Computed values

Ti2Mo2C3 [R-3m] by DFT (r2SCAN) -> formation energy -0.41 eV per atom
PdCu<sub>8</sub> [No. 139] by GFN1-xTB (tight binding) -> volume 13.9 Å³ per atom
Mg<sub>2</sub>Ti<sub>3</sub>O<sub>8</sub> [No. 12] by DFT (PBEsol) -> bulk modulus 152 GPa
CdAu<sub>2</sub>Ga [No. 194] by hybrid DFT (HSE06) -> calculated band gap 0.00 eV
hexagonal La2O3 [P-3m1] by TASK -> calculated smallest direct gap 5.389 eV [experimental value: La2O3 (C-form, Ia-3): optical gap 5.6 eV (film, onset of strong absorption, UV absorption edge)]
Ca<sub>2</sub>MgHg<sub>4</sub>Ga<sub>3</sub> [No. 115] by DFT (r2SCAN) -> calculated band gap 0.00 eV
Pt<sub>2</sub>NiAl<sub>3</sub> [No. 123] by DFT (r2SCAN) -> formation energy -0.89 eV per atom
CS2 [Cmce], at 2 GPa by HSE06+BSE -> binding energy of the lowest direct exciton 1.631 eV